DFT results

LuLaTe₆, neutral tellurium vacancy (next to 4 La and 1 Lu) in a sheet, 32-atom cell by PBE+D3 (remark: doubtful) → N(E) within ~0.4 eV of E_F 0.251 states/eV per atom
pyrite-type SnO2 (Pa-3), (001) surface, 5.2 Å film by DFT (PBEsol) → CBM depth below vacuum 6.53 eV; vs observed: SnO2 (P42/mnm): electron affinity = 4.8 eV
BiSbSTe₂ (C2/m), two-dimensional (2D) nanosheet, 2 layers by PBE+D3 → CBM depth below vacuum 3.79 eV
(0001) hcp Rh surface, 15.2 Å film by DFT (PBE) (remark: doubtful: it includes the strain energy of another functional's geometry) → surface energy 1.97 J/m^2
TiPtPd₂Si₄ (Pm), neutral silicon antisite on the palladium site (11-fold site), 32-atom cell by MS2 → N(E) within ~0.4 eV of E_F 0.343 states/eV per atom
CuSnO₂ (I4mm) by DFT (PBEsol) → total magnetic moment per atom 0.00 μ_B/atom
(001) TiIrSi₂ surface (P2₁/m), 18.1 Å film by DFT (r2SCAN) → N(E) within ~0.2 eV of E_F 0.477 states/eV per atom
(100) Ga₄AlP₅ surface (I4̄), 4.4 Å film by PBE+D3 → workfunction 4.18 eV
(110) Ge₃Sn surface (C2/m), 8.0 Å film, hydrogen-capped by DFT (PBEsol) → E_surf with the bulk solid and H₂ molecules as reference states 0.403 J/m^2
Ta, (111) slab, about 13 Å thick, with Au for the outermost Ta by DFT (PBEsol) → ⟨d_NN⟩ 2.750 Å, thickness d from the bottommost to the topmost atom 11.77 Å, d_NN between a substituted site and the rest of the film 2.617 Å
HfTiSi4 (C2/m), (001) surface, 12.8 Å film by DFT (r2SCAN) → N(E) within ~0.2 eV of E_F 0.306 states/eV per atom
AuSn2 (Pbca), (100) surface, 10.4 Å film by DFT-LDA → N(E) within ~0.2 eV of E_F 0.422 states/eV per atom
IrCuAl4 (I422), (100) surface, 6.0 Å film by PET-MAD-S 1.6 (machine-learned potential) → surface energy 1.77 J/m^2
(010) Si₆C₃SnGe₂ surface (Cm), 10.8 Å film by PET-OMat-S (machine-learned potential) → surface energy 1.19 J/m^2
HfTiVN₃ (P3m1), neutral hafnium vacancy, 24-atom cell by DFT-LDA → N(E) within ~0.4 eV of E_F 0.411 states/eV per atom
Mn₂CoNi (P4/mmm) by DFT (PBEsol) → average electron speed at the Fermi level 2.570 10⁵ m/s, spin polarization ratio near the Fermi energy 42.92 %, largest single-site spin moment (m_max) 3.086 μ_B